DFT results

compound	space group	system	functional	remark	result
La8P3NS3	R-3m	-	PET-OMat-S (machine-learned potential)	-	formation energy per atom -1.69 eV per atom
Ca2MnI6	-	neutral V_{Mn} center in a sheet, 36-atom cell	HLE16	doubtful: the moment doesn't fit the electron count, so bands are partly filled on this k-mesh	total spin magnetic moment of the cell 16.64 Bohr magnetons; max. atomic spin moment ms 4.599 Bohr magnetons
AgCoF4	Cmmm	-	MACE-MPA-0 (machine-learned potential)	not the ground state; without LO-TO splitting	maximum zone-center phonon frequency (no LO-TO splitting) 436 cm-1
Ga6P5Sb(010) slab	Cm	17.6 Å film	DFT (r2SCAN)	-	surface energy γ 0.94 J/m^2
Sr2ZnGa2(010) slab	C2/m	9.4 Å film	DFT-PBEsol	-	surface energy γ 0.80 J/m^2
Y2PtZn3	Pmm2	neutral V_{Zn} center (next to 1 Pt and 2 Zn), 24-atom cell, from the pure elements	hybrid DFT (HSE06)	doubtful: it includes the strain energy of another functional's geometry	defect formation energy 1.51 eV
K3Cd3OCl8	P1	close pair	DFT-PBEsol	-	minimum O–O separation 2.155 Å
AlSiS3	P-31m	-	HSE06+D3	-	calculated band gap 3.30 eV
Ir2In5	-	(001) film, about 11 Å thick	optPBE-vdW	-	work function 4.24 eV
Ta6VC7	R-3m	Nb_{Ta} center (site 3 of 3), 4.17% Nb	BEEF-vdW	doubtful: the cells may differ in a second way, such as a distortion that only some of them made, so their differences needn't come from the stated change	density of states within about 0.4 eV of the Fermi energy 0.362 states/eV per atom
V10Co(100) slab	C2/m	10.4 Å film	DFT (r2SCAN)	-	surface energy γ 3.05 J/m^2
TiTaNi2Si2	Amm2	neutral V_{Si} center (10-fold site), 24-atom cell, from the pure elements	hybrid DFT (HSE06)	doubtful: it includes the strain energy of another functional's geometry	defect formation energy 2.26 eV
Ga5Al3P8	Cm	N substituting for P (site 4 of 8), 1 in 16	DFT (r2SCAN)	-	energy of substitution 0.91 eV
CoAgAl3	P3m1	Sn_{Al} center (8-fold site), 1 in 18	PET-OMAD-S (machine-learned potential)	-	energy of substitution 0.36 eV
MgYPt2	-	(110) slab, about 7 Å thick, with Cd for the outermost Mg	DFT (r2SCAN)	-	work function 3.89 eV
AlB2-type YB2	P6/mmm	-	HSE12	-	density of states within about 0.4 eV of the Fermi energy 0.223 states/eV per atom
MgCu2SbS4	I-42m	Au_{Cu} center, 1 in 8	hybrid DFT (HSE06)	doubtful: the average over energy may be far from the value at the Fermi level itself, and can even change the other way	density of states within about 0.4 eV of the Fermi energy 0.242 states/eV per atom
Ca2AlSi(010) slab	Amm2	6.6 Å film	DFT (r2SCAN)	-	density of states within about 0.2 eV of the Fermi energy 0.553 states/eV per atom
RbCaCl3	P4/mbm	(100) surface, 7.4 Å film	HSE12	-	calculated lowest direct band-gap energy E_dir 6.765 eV
Ga7NP2As4	P1	neutral V_{Ga} center (site 5 of 7), 28-atom cell	hybrid DFT (HSE06)	-	calculated maximum gap around the Fermi energy 0.464 eV; calculated energy gap between occupied and unoccupied states 0.000 eV
AuCuSn3	P-1	-	hybrid DFT (HSE06)	-	calculated band gap 0.00 eV
Nb5V3C3N5	P3m1	Hf substituting for Nb (site 1 of 5), 20% Hf	DFT (r2SCAN)	-	density of states within about 0.4 eV of the Fermi energy 0.547 states/eV per atom
La2Pd4BiSb3	P-4m2	neutral Sb interstitial, 30-atom cell	optPBE-vdW	-	density of states within about 0.4 eV of the Fermi energy 0.449 states/eV per atom
ordered Sn0.25Ge0.75Se0.75Te0.25	R3m	Cu_{Sn} center, 1 in 4	PET-MAD-S 1.6 (machine-learned potential)	-	energy of substitution 0.26 eV